compound	symmetry	method	remark	formation enthalpy [eV atom⁻¹]
BaSeI	Immm	HSE06	-	-1.84
TiHf2SiO8	Cmm2	MACE-MPA-0 (machine-learned potential)	-	-3.26
SnIn3Pd12	P4/mmm	r2SCAN+rVV10	-	-0.50
orthorhombic Re2U	-	LDA	-	0.08
InGa6Sb5As2	R3m	MACE-MPA-0 (machine-learned potential)	-	-0.19
Ga2ZnCuMg4	R-3m	PBEsol	-	-0.09
AlCu2Ca	R-3m	r2SCAN	-	-0.28
VTa2HfC3	R3m	r2SCAN	-	-0.70
ReKCsBr6	F-43m	PET-OMat-S (machine-learned potential)	not the ground state	-1.16
Ni3CoGe2Si2	Amm2	LDA	doubtful: it includes the strain energy of another functional's geometry	-0.38
BiIn3Ni2	Fmm2	BEEF-vdW	-	-0.05
BiIn4S3	I4/mmm	LDA	doubtful: it includes the strain energy of another functional's geometry	-0.39
Pd2LaGeSb	P4/nmm	WC	-	-0.89
Y2ZnIn	P4/mmm	AM05	doubtful: it includes the strain energy of another functional's geometry	-0.46
Sn3Se4Te2	P3m1	TM	doubtful: it includes the strain energy of another functional's geometry	-0.14
PtMo3S4Te4	P2/m	HSE06	doubtful: it includes the strain energy of another functional's geometry	-0.33
InAlZnS2Te2	C2	r2SCAN	-	-0.75
InV2Ge	P4/mmm	PBEsol	-	0.03
Zr5SSe9	P3m1	rVV10	-	-1.35
V3CP	Cmcm	r2SCAN-L	doubtful: it includes the strain energy of another functional's geometry	-0.74
ZnLaGeI	R-3m	vdW-DF-C09	doubtful: it includes the strain energy of another functional's geometry	-1.07
ordered Cd0.25Zn0.75O	R-3m	r2SCAN	-	-1.45
NbHfCSi	P-3m1	PBEsol	-	-0.76
CrIr3	Pm-3m	PET-OMat-S (machine-learned potential)	-	-0.21
CaCu2SiS3Se	Cm	PBEsol	-	-0.84
Al2InN2Sb	P3m1	MS-B86bl	doubtful: it includes the strain energy of another functional's geometry	-0.06
RhFe3Hf4	Pmmm	mBEEF	doubtful: it includes the strain energy of another functional's geometry	-0.50
Ag3CoSr4	R-3m	optB86b-vdW	not the ground state; doubtful: it includes the strain energy of another functional's geometry	-0.03
PbHgBeSe4	Ama2	TM	doubtful: it includes the strain energy of another functional's geometry	-0.23
IrKS2	R-3m	HSE06	-	-0.88
NiIrSi	P4/nmm	HSE06	doubtful: it includes the strain energy of another functional's geometry	-0.56
USrMg2O6	R-3	r2SCAN	-	-3.11